We ran PBEsol on Ir3Ca5S6O6 (P-62m, No. 189) and found that its volume is 16.9 Å³ per atom.
We ran GFN1-xTB (tight binding) on Al_{Ge} (site 2 of 6) in ordered Ge0.75Si0.25 (C2/m, No. 12) (with 8.33% aluminum) and found that its calculated gap between filled and empty levels is 0.000 eV.
We ran r2SCAN+SOC on Ag2PdY3 (P-3m1, No. 164) and found that its density of states within about 0.2 eV of the Fermi level is 0.619 states/eV per atom.
We ran RS-DDH on V2CaO6 (C2/m, No. 12) and found that its calculated widest gap near the Fermi level is 5.253 eV and its calculated gap between filled and empty levels is 5.253 eV.